Task: estimate the B2GP-PLYP-D3(BJ)//ωB97X-D3(BJ) result for gaseous LaH (name: lanthanum monohydride) (remark: not checked against measurements; not a one-electron transition, so may not be a spectrum's first strong band).
Answer: VIE 5.58 eV